When orthorhombic Y₂Zn₃ [Immm] is calculated with r2SCAN, the electric field gradient Vzz at Y is 2.68 ×10²¹ V/m² and the asymmetry parameter η of the Y EFG tensor is 0.55. We ran r2SCAN on Ta2Ni21B6 [Fm-3m] and found that its electric field gradient Vzz at Ta is 0.00 ×10²¹ V/m², its electric field gradient Vzz at B is 0.29 ×10²¹ V/m², its asymmetry parameter η of the B EFG tensor is 0.00, its magnitude of the B quadrupole coupling constant is 0.281 MHz and its highest pure quadrupole resonance frequency of boron is 0.141 MHz. We ran r2SCAN+rVV10 on Li2AgSbSe4 [I-4] and found that its electric field gradient Vzz at Ag is -1.42 ×10²¹ V/m², its asymmetry parameter η of the Ag EFG tensor is 0.00, its electric field gradient Vzz at Sb is 1.16 ×10²¹ V/m², its asymmetry parameter η of the Sb EFG tensor is 0.00, its magnitude of the Sb quadrupole coupling constant is 15.3 MHz and its highest pure quadrupole resonance frequency of antimony is 4.58 MHz. When triclinic C₆H₈B₂O₄ [P-1] is calculated with r2SCAN+rVV10, the electric field gradient Vzz at B is 3.13 ×10²¹ V/m², the asymmetry parameter η of the B EFG tensor is 0.45, the magnitude of the B quadrupole coupling constant is 3.07 MHz and the highest pure quadrupole resonance frequency of boron is 1.59 MHz. When triclinic NaBi₂Cl₇ [P-1] is calculated with r2SCAN+rVV10, the electric field gradient Vzz at Na is 0.29 ×10²¹ V/m², the asymmetry parameter η of the Na EFG tensor is 0.88, the magnitude of the Na quadrupole coupling constant is 0.718 MHz and the highest pure quadrupole resonance frequency of sodium is 0.403 MHz. When tetragonal Ba₂Ag₃AlGe₄ [P-4m2] is calculated with r2SCAN, the electric field gradient Vzz at Ba is 3.54 ×10²¹ V/m², the asymmetry parameter η of the Ba EFG tensor is 0.77, the magnitude of the Ba quadrupole coupling constant is 20.2 MHz, the highest pure quadrupole resonance frequency of barium is 11.1 MHz, the electric field gradient Vzz at Al is -0.96 ×10²¹ V/m² and the asymmetry parameter η of the Al EFG tensor is 0.00. We ran r2SCAN+rVV10 on orthorhombic BaSrSb₃ [Pnna] and found that its electric field gradient Vzz at Ba is 1.01 ×10²¹ V/m², its asymmetry parameter η of the Ba EFG tensor is 0.73, its magnitude of the Ba quadrupole coupling constant is 5.76 MHz, its highest pure quadrupole resonance frequency of barium is 3.12 MHz, its electric field gradient Vzz at Sr is 2.32 ×10²¹ V/m² and its asymmetry parameter η of the Sr EFG tensor is 0.28. We ran r2SCAN+U on monoclinic FeInVF₆ [C2] and found that its electric field gradient Vzz at V is -7.57 ×10²¹ V/m², its asymmetry parameter η of the V EFG tensor is 0.02, its magnitude of the V quadrupole coupling constant is 9.52 MHz and its highest pure quadrupole resonance frequency of vanadium is 2.04 MHz.